formula  space group  case  functional  result
intermetallic Zr3PdAu2Zn3 (10-10) surface  P-62m, hexagonal  film 19.3 angstroms in thickness  DFT-PBEsol  average nearest-neighbor distance ⟨d_NN⟩ 2.689 Å; film thickness (nucleus to nucleus) 17.33 Å; minimum atomic pair distance r_min 2.611 Å
intermetallic Ag8Sn (0 0 1) surface  I4/mmm, tetragonal  film 8.1 angstroms in thickness  DFT-r2SCAN  average nearest-neighbor distance ⟨d_NN⟩ 2.875 Å; film thickness (nucleus to nucleus) 6.651 Å; minimum atomic pair distance r_min 2.864 Å
intermetallic BaRh2In5  -  (010)-oriented film, ca. 8 Å thick, in the ordered crystal's own setting, outermost In sites occupied by Ga  DFT-PBEsol  average nearest-neighbor distance ⟨d_NN⟩ 2.613 Å; vertical height h between the lowest and highest atoms 6.141 Å; minimum distance d_min from a substitution site to any atom in the rest of the slab 2.415 Å
intermetallic Cu8Al  -  (100)-oriented film, thickness ≈ 8 Å, indexed as {110} in the underlying cubic cell, Ag substituted for the outermost Cu  DFT-PBEsol  average nearest-neighbor distance ⟨d_NN⟩ 2.515 Å; vertical height h between the lowest and highest atoms 6.818 Å; minimum distance d_min from a substitution site to any atom in the rest of the slab 2.627 Å
MoReS2Te2 (1 1 0) surface  Imm2, orthorhombic  film 10.0 angstroms in thickness  DFT-r2SCAN  average nearest-neighbor distance ⟨d_NN⟩ 2.465 Å; film thickness (nucleus to nucleus) 9.315 Å; minimum atomic pair distance r_min 2.278 Å
MgHg2ZnTe4 (magnesium mercury zinc telluride)  R3m, rhombohedral  (11-20) slab, film 6.8 angstroms in thickness  DFT-HSE06  average nearest-neighbor distance ⟨d_NN⟩ 2.714 Å; film thickness (nucleus to nucleus) 5.053 Å; minimum atomic pair distance r_min 2.599 Å
Rb2UO4 (rubidium uranium oxide)  I4/mmm, tetragonal  (1 0 0) slab, film 4.3 angstroms in thickness  DFT-HSE06  average nearest-neighbor distance ⟨d_NN⟩ 2.250 Å; film thickness (nucleus to nucleus) 2.376 Å; minimum atomic pair distance r_min 1.890 Å
intermetallic TiVMoPt (1 1 0) surface  F-43m, cubic  film 8.7 angstroms in thickness  DFT-r2SCAN  average nearest-neighbor distance ⟨d_NN⟩ 2.589 Å; film thickness (nucleus to nucleus) 6.666 Å; minimum atomic pair distance r_min 2.516 Å
Sr3PtGa3Ge2  P-62m  (10-10) surface, 6.2 Å film  DFT-PBEsol  average nearest-neighbor distance ⟨d_NN⟩ 2.809 Å; film thickness (nucleus to nucleus) 5.302 Å; minimum atomic pair distance r_min 2.682 Å
LaRhGe (lanthanum rhodium germanide)  C2/m, monoclinic  (0 0 1) slab, film 20.7 angstroms in thickness  DFT-r2SCAN  average nearest-neighbor distance ⟨d_NN⟩ 2.553 Å; film thickness (nucleus to nucleus) 18.80 Å; minimum atomic pair distance r_min 2.453 Å
intermetallic Ru2CoCuAl2 (1 1 0) surface  P4/mmm, tetragonal  film 8.2 angstroms in thickness  DFT-PBEsol  average nearest-neighbor distance ⟨d_NN⟩ 2.486 Å; film thickness (nucleus to nucleus) 6.507 Å; minimum atomic pair distance r_min 2.438 Å
Cu2HfS3 (copper hafnium sulfide)  P21/m, monoclinic  (0 1 0) slab, film 7.3 angstroms in thickness  DFT-r2SCAN  average nearest-neighbor distance ⟨d_NN⟩ 2.258 Å; film thickness (nucleus to nucleus) 6.144 Å; minimum atomic pair distance r_min 2.173 Å